First-principles data

- reaction of adsorbed Rh(CH$_2$CHCH$_2$)(CO)$_2$ with adsorbed O to give adsorbed Rh(CO)$_2$ and adsorbed CH$_2$CH(CH$_2$)O on Rh(211) pre-covered with 7.5 O atoms per nm², 1.07 nm² cell: r²SCAN+rVV10//rev-vdW-DF2 (remark: the same calculation in rev-vdW-DF2 missed its lab check on clean surfaces' barriers; the layer rearranges into a higher form than its reference, and a lower one may exist; the barrier may be too low, as DFT didn't follow the whole path; DFT didn't follow the whole path; the slab's lower magnetic state isn't used) E$_{TS}$ − E$_{IS}$, with the reactants adsorbed separately as the initial state 1.75 eV
- reaction Ir(EtCp)(chd)* + O* → Ir(cyclo[C(CHCH3)CHCHCHCH])(chd)* + OH* on Ir(111) precovered with 7.4 O per nm², 1.61 nm² cell, chd: 1,3-cyclohexadiene: optB88-vdW//rev-vdW-DF2 (remark: the same calculation in rev-vdW-DF2 missed its lab check on clean surfaces' barriers; includes a transfer of charge that depends on the cell, and is probably overstated; an adsorbed state may be short-lived) E$_{TS}$ − E$_{IS}$, with the reactants adsorbed separately as the initial state 1.04 eV